Simulation summary

compound & case & theory & remark & result \\
\hline
gas-phase reaction InCl3 + H2O2 → In(OOH)Cl2 + HCl & - & PBE0-D3(BJ)//ωB97X-D3(BJ) & - & H(products) − H(reactants) at 298 K 87.2 kJ mol⁻¹ \\
gaseous ZnEt2(OH2) & name: aquadiethylzinc & binary-encounter-Bethe (BEB) theory on G0W0 levels//ωB97X-D3(BJ) & not checked against measurements & total electron ionization cross section at 70 eV 18.1 Å²; total electron ionization cross section at 100 eV 17.9 Å²; total electron ionization cross section at 200 eV 14.8 Å²; total electron ionization cross section at 500 eV 9.15 Å²; total electron ionization cross section at 1000 eV 5.72 Å² \\
non-crystalline In–Ga–Zn oxide with [In]:[Ga]:[Zn] = 1:3:6 & O atom (bonded to 1 Ga and 3 Zn; 3.09 Å from the defect) (the higher in shift of 2 such) at an O vacancy (charge 0; the missing O was bonded to 1 Ga and 3 Zn; nearest metals Zn at 1.4 Å, Ga at 1.6 Å, Zn at 2.4 Å, Zn at 2.6 Å and Zn at 3.3 Å) & DFT (r2SCAN) & not checked against measurements; a learned potential made the glass; includes a lasting rearrangement of the glass; with the core hole its sign may differ & initial-state oxygen 1s core-electron binding energy minus its mean value in the film without defects -0.18 eV; O 1s binding energy shift in the initial-state approximation, relative to the same atom without the defect -0.17 eV \\
H/Mo(110) at a coverage of 28.6 atoms/nm² & recoil ejection of MoH2 from the surface, kick along the outward normal to the group MoH2 as a whole, which has 6 Mo-Mo and 5 Mo-H bonds to the surface and whose Mo lies 1.59 Å below the highest atom, 0.84 nm² cell at 0 K, one trajectory after a recoil of 6.639 eV, the departing fragment being the kicked atoms with any ligands that hung on them, less any that have broken away & r2SCAN molecular dynamics & - & perpendicular kinetic energy of the ejecting fragment, t = 16.19 fs 5.59 eV; perpendicular kinetic energy of the ejecting fragment, t = 31.59 fs 4.30 eV; perpendicular kinetic energy of the ejecting fragment, t = 49.19 fs 2.86 eV; perpendicular kinetic energy of the ejecting fragment, t = 73.39 fs 1.72 eV; perpendicular kinetic energy of the ejecting fragment, t = 104.42 fs 0.95 eV; perpendicular kinetic energy of the ejecting fragment, t = 145.54 fs 0.64 eV \\